V6Ru5Ir [#10] / r2SCAN / 3d-projected local density of states at the Fermi level per eV per vanadium atom: 0.59 / 4d-projected local density of states at the Fermi level per eV per ruthenium atom: 0.20 / 5d-projected local density of states at the Fermi level per eV per iridium atom: 0.26
WNi2Rh [Pnma] / r2SCAN / 5d-projected local density of states at the Fermi level per eV per tungsten atom: 0.64 / 3d-projected local density of states at the Fermi level per eV per nickel atom: 0.53 / 4d-projected local density of states at the Fermi level per eV per rhodium atom: 0.48